BaCd2P2 in P-3m1 was studied in r²SCAN+rVV10, where its E_f equals -0.75 eV atom⁻¹.
In the lab, Nb2N (hexagonal, P63/mmc) shows a formation enthalpy of -61.1 kcal/mol. Within r²SCAN, Nb2N in Pnnm is found to have an E_f of -1.01 eV atom⁻¹.
Within r²SCAN+rVV10, Cs3MgI4Br in I4/mcm is found to have an E_f of -1.67 eV atom⁻¹.
CdIn2 in I4/mmm was studied in r²SCAN, where its E_f equals 0.02 eV atom⁻¹.
Li2CdGeO4 in Pmn21 was studied in PBE, where its E_f equals -1.76 eV atom⁻¹.
Within r²SCAN, La2PtH4 (lanthanum platinum hydride) in I4/mmm is found to have an E_f of -0.77 eV atom⁻¹.
Zn3InGaS5 in R3m was studied in r²SCAN+rVV10, where its E_f equals -0.77 eV atom⁻¹.
ThNiIn intermetallic in P-62m was studied in r²SCAN, where its E_f equals -0.52 eV atom⁻¹.
MoCo2P3 (molybdenum cobalt phosphide) in P-6m2 was studied in r²SCAN, where its E_f equals -0.56 eV atom⁻¹.
CuNbTe2 (copper niobium telluride) in P21/m was studied in r²SCAN+rVV10, where its E_f equals -0.41 eV atom⁻¹.
Within r²SCAN+rVV10, BaSnBr3F in P21/m is found to have an E_f of -2.08 eV atom⁻¹.
In experiments on ZrCl4 (P2/c), the formation enthalpy is -1.9948 eV/atom. zirconium tetrachloride (ZrCl4) in I4/mmm was studied in r²SCAN+rVV10, where its E_f equals -2.03 eV atom⁻¹.
Within rev-vdW-DF2, SnBrF3 in P4/mmm is found to have an E_f of -1.97 eV atom⁻¹.
Lu(SeO3)F in P21/c was studied in r²SCAN+rVV10, where its E_f equals -2.60 eV atom⁻¹.
Within optB86b-vdW, SnGeF4 in P21 is found to have an E_f of -2.28 eV atom⁻¹.
LaAg(CO3)2 in R3 was studied in r²SCAN, where its E_f equals -1.93 eV atom⁻¹.
ScAg2In intermetallic in Fm-3m was studied in r²SCAN+rVV10, where its E_f equals -0.35 eV atom⁻¹.
CsAlAs2O7 in P21/c was studied in r²SCAN+rVV10, where its E_f equals -2.01 eV atom⁻¹.
W3OsB2 (tungsten osmium boride) in Fmm2 was studied in r²SCAN, where its E_f equals -0.20 eV atom⁻¹.
Within r²SCAN, Cs3SbO3 in P213 is found to have an E_f of -1.65 eV atom⁻¹.
Within PBEsol, PdPt2Ga6 intermetallic in P-3m1 is found to have an E_f of -0.53 eV atom⁻¹.
Within r²SCAN, BaLu2F8 (barium lutetium fluoride) in C2/m is found to have an E_f of -4.38 eV atom⁻¹.
Within HSE06, Ga8P6Se2S in C2221 is found to have an E_f of -0.58 eV atom⁻¹.
Within PBEsol, KSr2Cu intermetallic in P-3m1 is found to have an E_f of 0.00 eV atom⁻¹.